Simulation summary

r2SCAN with semicore states predicts that an O atom (bonded to 2 In and 1 Ga at 1.82 to 2.09 Å) in amorphous InGaZnO4 (cooled at 270 K/ps) (defect-free, quenched sample 8) (remark: such values missed their lab check; a learned potential made the glass) has a quadrupole coupling C_Q of ¹⁷O of 5.71 MHz.